Relaxed structures from a DFT study of C on Si's site near the interface of nitrided SiO2 on the polar faces of 4H-SiC

They can include metastable forms and reference structures, such as a clean host or a free molecule. Learned potentials proposed many of the starting structures, and made any amorphous part.

A periodic cell (C167H6N26O124Si243, charge -2), relaxed in HSE06:
566
Lattice="10.6704 11.089 0 -11.524 11.089 0 -0.4669 -0.38 26.8402" pbc="T T T"
C -3.532 11.789 0.558
C 7.566 11.788 0.561
C 3.29 7.287 0.7
C 0.205 7.942 0.687
C -9.49 13.148 0.734
C 1.607 13.152 0.731
C 2.864 18.381 0.71
C -0.22 19.033 0.697
C -0.965 2.938 0.822
C -4.762 6.516 0.769
C -1.391 14.028 0.82
C -5.186 17.605 0.763
C 1.217 5.057 0.883
N -2.723 8.786 0.908
N 8.378 8.786 0.911
N -5.691 9.566 0.894
N 5.41 9.565 0.891
N -0.55 10.97 0.916
N 10.548 10.969 0.923
N -6.515 12.465 0.95
N 4.583 12.467 0.946
C 0.791 16.149 0.886
N -1.849 5.823 1.028
N -8.645 10.248 0.967
N 2.454 10.249 0.961
N -4.426 14.697 0.993
N 6.67 14.698 0.994
N -7.327 15.371 0.997
N 3.77 15.375 0.997
N -2.273 16.912 1.029
Si -6.069 7.855 1.311
Si 5.028 7.853 1.303
Si 1.994 8.548 1.342
Si -1.049 9.286 1.312
Si -3.992 10.007 1.277
Si 7.106 10.006 1.279
Si -1.791 12.222 1.327
Si 9.306 12.222 1.332
Si -1.475 20.376 1.32
Si 0.768 3.332 1.447
Si 2.948 5.516 1.445
Si -3.051 7.076 1.422
Si -6.956 10.758 1.391
Si 4.142 10.758 1.385
Si -9.944 11.412 1.385
Si 1.154 11.413 1.377
Si -4.839 12.991 1.371
Si 6.258 12.992 1.371
Si -7.761 13.677 1.389
Si 3.337 13.679 1.386
Si 0.342 14.422 1.445
Si 2.522 16.607 1.449
Si -3.476 18.165 1.423
Si 1.567 19.639 1.355
Si -2.32 4.136 1.455
Si -0.16 6.249 1.482
Si -2.746 15.225 1.454
Si -5.679 15.866 1.457
Si 5.417 15.867 1.461
Si -0.585 17.339 1.489
C -6.103 7.775 3.219
C 4.995 7.773 3.211
C 1.994 8.496 3.234
C -0.97 9.238 3.217
C -3.967 10.031 3.199
C 7.132 10.03 3.2
C -1.839 12.224 3.224
C 9.259 12.223 3.23
C 1.567 19.586 3.247
C -1.396 20.328 3.227
C 0.749 3.333 3.308
C -2.265 4.088 3.316
C 2.884 5.564 3.308
C -0.119 6.287 3.328
C -3.119 7.057 3.292
C -6.954 10.734 3.271
C 4.145 10.734 3.263
C -9.943 11.468 3.269
C 1.154 11.469 3.259
C -4.812 12.946 3.257
C 6.287 12.946 3.256
C -7.809 13.68 3.278
C 3.289 13.682 3.274
C 0.322 14.425 3.306
C -2.691 15.179 3.315
C -5.666 15.919 3.318
C 5.431 15.919 3.32
C 2.458 16.656 3.312
C -0.545 17.378 3.335
C -3.544 18.147 3.293
Si 0.302 1.605 3.902
Si 2.456 3.83 3.929
Si -0.548 4.561 3.936
Si -3.539 5.33 3.939
Si 4.584 6.065 3.92
Si 1.592 6.787 3.918
Si -1.407 7.539 3.916
Si -4.397 8.3 3.877
Si 6.699 8.299 3.875
Si -7.386 9.007 3.885
Si 3.71 9.006 3.874
Si 0.723 9.739 3.88
Si -2.258 10.487 3.857
Si 8.84 10.487 3.863
Si -5.245 11.231 3.896
Si 5.853 11.231 3.892
Si -8.235 11.96 3.912
Si 2.862 11.96 3.903
Si -0.125 12.695 3.895
Si -3.116 13.443 3.903
Si 7.983 13.443 3.906
Si -6.095 14.18 3.915
Si 5.003 14.18 3.914
Si 2.029 14.92 3.928
Si -0.975 15.651 3.937
Si -3.967 16.419 3.938
Si 4.158 17.154 3.925
Si 1.165 17.877 3.927
Si -1.834 18.628 3.922
Si 0.297 20.828 3.892
C 0.303 1.608 5.788
C 2.449 3.836 5.806
C -0.547 4.569 5.808
C -3.539 5.326 5.812
C 4.581 6.066 5.801
C 1.588 6.792 5.799
C -1.409 7.538 5.793
C -4.401 8.285 5.779
C 6.695 8.285 5.777
C -7.384 9.005 5.787
C 3.712 9.006 5.772
C 0.728 9.737 5.767
C -2.261 10.482 5.754
C 8.839 10.481 5.763
C -5.247 11.23 5.79
C 5.854 11.23 5.784
C -8.232 11.964 5.801
C 2.866 11.965 5.787
C -0.127 12.699 5.777
C -3.113 13.444 5.787
C 7.988 13.441 5.793
C -6.091 14.186 5.798
C 5.009 14.185 5.796
C 2.023 14.926 5.804
C -0.975 15.661 5.809
C -3.967 16.417 5.812
C 4.155 17.155 5.806
C 1.162 17.881 5.811
C -1.836 18.628 5.804
C 0.303 20.826 5.785
Si 0.738 3.337 6.419
Si -2.262 4.086 6.416
Si 2.876 5.567 6.424
Si -0.127 6.305 6.413
Si -3.115 7.052 6.428
Si -6.099 7.786 6.433
Si 4.993 7.788 6.426
Si 2.008 8.515 6.422
Si -0.978 9.26 6.411
Si -3.965 10.001 6.415
Si 7.13 10.001 6.414
Si -6.952 10.731 6.427
Si 4.145 10.732 6.412
Si -9.94 11.461 6.411
Si 1.156 11.46 6.396
Si -1.835 12.202 6.394
Si 9.265 12.2 6.404
Si -4.816 12.952 6.426
Si 6.283 12.95 6.425
Si -7.795 13.693 6.424
Si 3.304 13.69 6.417
Si 0.31 14.425 6.414
Si -2.691 15.176 6.415
Si -5.673 15.917 6.433
Si 5.428 15.914 6.435
Si 2.452 16.652 6.429
Si -0.554 17.394 6.422
Si -3.546 18.142 6.429
Si 1.584 19.603 6.436
Si -1.404 20.348 6.423
C -1.404 1.106 8.278
C 0.739 3.34 8.294
C -2.267 4.092 8.283
C -5.247 4.825 8.318
C 2.878 5.568 8.294
C -0.133 6.31 8.278
C -3.112 7.048 8.311
C -6.099 7.78 8.319
C 4.991 7.783 8.308
C -9.087 8.513 8.329
C 2.007 8.515 8.303
C -0.977 9.264 8.289
C -3.967 9.999 8.3
C 7.13 9.998 8.302
C -6.953 10.73 8.319
C 4.147 10.731 8.293
C -9.936 11.456 8.287
C 1.159 11.455 8.26
C -1.837 12.2 8.259
C -4.817 12.957 8.309
C 6.283 12.954 8.308
C -7.789 13.698 8.297
C 3.311 13.694 8.285
C 0.31 14.428 8.284
C -2.698 15.183 8.281
C -5.678 15.917 8.316
C 2.454 16.652 8.302
C -0.558 17.4 8.293
C -3.544 18.138 8.316
C -1.401 20.351 8.312
Si -1.002 2.842 8.871
Si -3.962 3.596 8.943
Si 1.164 5.105 8.894
Si -1.824 5.811 8.939
Si 0.293 8.026 8.944
Si -2.677 8.777 8.947
Si 5.419 9.499 8.948
Si 2.437 10.239 8.938
Si -11.637 10.986 8.942
Si -0.544 10.989 8.922
Si -3.533 11.722 8.937
Si 7.562 11.721 8.938
Si -6.524 12.461 8.947
Si 4.571 12.455 8.939
Si -9.487 13.172 8.895
Si 1.61 13.164 8.887
Si -1.429 13.929 8.865
Si -4.394 14.688 8.942
Si 0.738 16.181 8.898
Si -2.257 16.897 8.939
Si -3.111 19.865 8.945
Si 4.141 4.337 8.959
Si -4.815 6.55 8.957
Si 6.266 6.555 8.953
Si -7.803 7.279 8.968
Si 3.283 7.289 8.966
Si -5.666 9.499 8.959
Si -8.661 10.238 8.964
Si 3.72 15.412 8.958
Si -0.131 19.111 8.96
C -1.009 2.839 10.716
C 1.165 5.116 10.748
C 1.615 13.135 10.725
C -1.44 13.932 10.707
C -3.954 3.6 10.831
C -1.821 5.805 10.834
C -4.808 6.548 10.85
C 6.266 6.558 10.845
C 0.274 8.009 10.822
C -2.664 8.788 10.819
C 5.418 9.489 10.841
C 2.452 10.231 10.81
C -11.628 10.995 10.843
C -0.554 11.01 10.791
C -3.535 11.73 10.826
C 7.565 11.726 10.829
C -6.531 12.463 10.838
C 4.569 12.456 10.827
C -9.477 13.161 10.751
C -4.389 14.695 10.83
C 0.739 16.19 10.755
C -2.255 16.897 10.835
C -3.106 19.873 10.833
C 4.14 4.343 10.863
C -7.809 7.269 10.869
C 3.265 7.289 10.855
C -5.669 9.489 10.855
C -8.666 10.231 10.872
C 3.722 15.41 10.861
C -0.143 19.106 10.864
Si 0.735 3.348 11.146
Si 0.319 14.398 11.137
Si -1.386 1.15 11.439
Si -2.227 4.074 11.443
Si -3.082 7.074 11.445
Si -1.807 12.233 11.425
Si -4.819 12.967 11.441
Si 6.27 12.966 11.438
Si -2.656 15.155 11.435
Si -3.541 18.143 11.438
Si -5.229 4.824 11.483
Si 2.834 5.576 11.498
Si -0.117 6.296 11.493
Si -6.097 7.754 11.502
Si 4.956 7.766 11.499
Si -9.105 8.495 11.49
Si 1.935 8.555 11.495
Si -0.914 9.309 11.485
Si -3.944 9.999 11.459
Si 7.116 10.003 11.451
Si -6.944 10.73 11.467
Si 4.132 10.726 11.452
Si 1.144 11.386 11.509
Si -9.928 11.489 11.508
Si -7.82 13.704 11.467
Si 3.254 13.668 11.455
Si -5.664 15.923 11.482
Si 2.42 16.622 11.494
Si -0.546 17.359 11.491
Si -1.403 20.371 11.477
C 0.734 3.346 12.867
C 0.317 14.377 12.861
C 0.724 9.802 13.224
C -1.368 1.178 13.335
C -3.046 7.102 13.309
C -3.923 10.013 13.346
C 7.104 10.015 13.332
C 4.128 10.712 13.339
C -1.788 12.267 13.321
C -4.834 12.982 13.307
C 6.254 12.976 13.303
C -2.621 15.141 13.348
C -3.542 18.159 13.3
C -2.189 4.059 13.357
C -5.186 4.833 13.393
C 2.798 5.564 13.437
C -0.126 6.269 13.439
C -6.111 7.726 13.422
C 4.91 7.75 13.42
C -9.123 8.484 13.373
C 1.831 8.629 13.354
C -0.806 9.373 13.363
C -6.938 10.718 13.355
C 1.131 11.353 13.419
C -7.838 13.724 13.373
C 3.232 13.664 13.364
C -5.627 15.938 13.394
C 2.399 16.581 13.428
C -0.557 17.329 13.439
C -1.411 20.403 13.385
C -9.923 11.513 13.492
Si 0.365 1.858 13.89
Si -2.694 2.368 13.921
Si 2.204 3.779 13.884
Si -0.368 4.41 13.902
Si -3.41 5.364 13.921
Si -7.399 8.985 13.927
Si 8.797 10.558 13.938
Si -5.227 11.25 13.942
Si 5.81 11.25 13.929
Si -0.042 12.852 13.872
Si -3.103 13.445 13.917
Si 1.782 14.798 13.88
Si -0.793 15.434 13.887
Si -3.863 16.425 13.915
Si -1.333 7.662 13.997
Si -4.36 8.278 13.972
Si 6.659 8.278 13.961
Si 3.576 9.023 13.955
Si -2.183 10.549 13.959
Si 2.845 11.912 13.994
Si -8.175 11.992 14.002
Si -6.098 14.229 13.984
Si 4.976 14.205 13.978
Si -1.853 18.669 13.95
Si -6.54 5.959 14.054
Si 4.527 5.989 14.055
Si 1.523 6.842 14.118
Si -10.374 9.747 14.063
Si 1.14 17.811 14.075
C 0.74 3.309 15.177
C 0.306 14.358 15.172
H 6.697 8.272 15.441
O -3.138 5.481 15.529
H -4.368 8.275 15.452
O -7.609 8.943 15.549
O -3.558 16.547 15.528
O -2.717 2.187 15.56
O 3.433 8.971 15.572
O 8.544 10.738 15.572
O -2.508 10.765 15.583
O 3.201 12.043 15.611
O -7.861 12.064 15.624
O -3.128 13.296 15.557
O 4.547 5.675 15.693
N -1.531 7.795 15.709
N -5.196 11.508 15.686
N 5.866 11.496 15.671
N -6.139 14.2 15.746
N 4.93 14.181 15.739
O 4.113 16.751 15.695
N -2.011 18.865 15.666
N 0.313 20.517 15.81
N 1.573 6.847 15.885
N 1.203 17.884 15.857
Si 7.48 11.84 16.175
Si -3.568 11.851 16.183
H 0.724 3.284 16.264
Si -8.965 8.435 16.275
N 0.767 9.54 16.305
Si 4.609 12.537 16.265
Si -6.441 12.56 16.28
H 0.29 14.334 16.26
Si -2.072 6.331 16.419
Si 2.07 8.529 16.386
Si -2.528 17.409 16.423
O -0.736 5.388 16.648
Si -6.511 15.589 16.723
Si 4.569 15.563 16.727
O -1.161 16.534 16.703
Si -1.038 19.863 16.69
Si -0.565 8.762 16.86
Si 0.59 6.228 17.182
Si 0.186 17.348 17.172
O -5.006 5.156 17.721
O -2.872 6.715 17.746
O -5.393 16.258 17.703
O -3.294 17.854 17.746
O -0.393 18.773 17.721
O -8.513 8.422 17.805
O 7.474 11.934 17.758
O -3.587 11.971 17.765
O -7.591 15.018 17.834
O 3.474 14.986 17.826
O -1.731 20.786 17.826
O -0.108 7.521 17.874
O 2.725 8.238 17.86
O -6.605 12.608 17.899
O 4.486 12.587 17.886
O -1.497 9.536 17.982
Si -4.217 6.322 18.51
Si -4.64 17.426 18.514
O 1.155 5.568 18.6
O 0.731 16.75 18.605
O -5.122 7.66 18.692
O 5.972 7.657 18.707
Si 3.546 13.628 18.723
Si -7.522 13.671 18.737
O 0.27 0.668 18.839
O -0.138 11.627 18.802
O 2.08 12.99 18.908
O -9.004 13.064 18.933
Si 10.01 10.478 19.216
Si 2.505 8.759 19.345
Si -8.621 8.856 19.336
O -5.018 10.33 19.308
O 6.019 10.309 19.322
Si -1.12 10.415 19.258
Si 7.178 11.442 19.254
Si -3.881 11.496 19.266
O 2.105 10.328 19.365
O -9.041 10.415 19.361
Si 1.309 11.722 19.51
Si -9.801 11.831 19.554
Si -5.539 8.838 19.718
Si 5.535 8.808 19.757
O 8.563 10.822 19.768
O -3.675 5.785 19.932
O -2.495 10.967 19.856
O -4.072 16.879 19.92
Si 0.669 6.338 19.983
O -7.134 8.8 19.952
Si 0.261 17.47 20.019
O -0.965 6.154 20.14
O 1.442 7.781 20.1
O 3.962 8.728 20.062
O -4.163 12.844 20.119
O 6.96 12.777 20.133
O -1.374 17.294 20.13
O 1.018 18.927 20.083
O 4.143 13.837 20.208
O -6.927 13.868 20.221
O -0.415 9.778 20.617
O -0.808 20.925 20.571
Si -2.308 5.478 20.74
Si -2.716 16.595 20.75
O -2.202 3.847 20.844
O -2.604 14.968 20.874
O 6.265 8.439 21.147
O -4.887 8.458 21.141
O 1.019 11.903 21.117
O -10.084 11.966 21.158
Si -3.216 2.678 21.322
Si -3.632 13.792 21.327
O 1.172 5.63 21.379
O 0.767 16.762 21.395
Si -6.409 13.696 21.734
Si 4.664 13.677 21.721
Si -10.883 10.707 21.825
Si 0.211 10.678 21.827
O -4.998 14.477 21.891
O 6.08 14.45 21.864
O -2.548 6.068 22.221
O -3.446 10.371 22.182
O 7.649 10.389 22.174
O 4.986 12.15 22.173
O -6.084 12.162 22.169
O -2.96 17.212 22.216
O -2.5 1.824 22.503
Si -4.477 9.186 22.502
Si 6.634 9.191 22.506
O -2.926 12.907 22.488
O 3.541 14.202 22.744
O -0.558 0.109 22.767
O -9.842 9.939 22.805
O 1.247 9.924 22.824
O -0.976 11.206 22.774
O -7.545 14.195 22.753
Si 1.28 5.764 22.972
Si -2.541 11.418 22.996
Si 8.549 11.423 23.007
Si 0.861 16.868 22.998
O -5.751 9.816 23.263
O 5.347 9.808 23.252
O 2.326 6.901 23.45
O -3.781 8.111 23.437
O 1.831 4.361 23.533
Si -3.373 6.565 23.489
O 7.343 8.143 23.465
Si -6.225 11.325 23.544
Si 4.863 11.311 23.547
O 1.399 15.456 23.534
Si -3.791 17.681 23.496
O 1.908 18.003 23.463
O -4.702 5.665 23.697
O -0.098 6.101 23.744
O -5.123 16.783 23.687
O -0.522 17.204 23.752
O -7.784 11.298 23.886
O 3.311 11.275 23.913
Si 3.18 3.659 24.03
Si 2.749 14.745 24.027
Si 2.029 10.348 24.176
Si -9.057 10.365 24.162
O -2.891 11.112 24.569
O 8.21 11.105 24.576
O -6.516 7.306 24.679
O 4.571 7.307 24.672
O 4.197 4.674 24.772
Si -5.814 5.851 24.839
Si 5.287 5.86 24.832
O -2.459 6.517 24.802
Si -8.109 7.522 24.799
Si 2.974 7.505 24.788
O 5.728 11.943 24.785
O -5.372 11.956 24.789
O 3.755 15.764 24.777
O -2.882 17.604 24.81
O 2.538 9.032 24.939
O -8.538 9.053 24.924
Si -0.97 6.041 25.101
O -10.002 11.229 25.139
O -8.878 13.63 25.073
O 2.215 13.623 25.064
Si -1.394 17.133 25.112
O -0.047 2.161 25.237
O 1.091 11.221 25.152
O -0.474 13.251 25.234
O -2.817 2.359 25.371
O -3.243 13.455 25.368
O -1.115 4.465 25.489
Si 7.186 11.948 25.524
Si -3.91 11.953 25.52
O -1.533 15.556 25.489
Si 1.432 1.658 25.698
Si 1.003 12.743 25.697
Si -1.358 2.908 25.847
Si -1.782 13.998 25.845
O 2.547 6.696 26.137
O -0.3 7.135 26.134
O 2.118 17.81 26.145
O -0.725 18.229 26.143
O -5.006 5.868 26.229
O -5.426 16.966 26.222
H 0.791 4.681 26.634
H 0.365 15.776 26.638
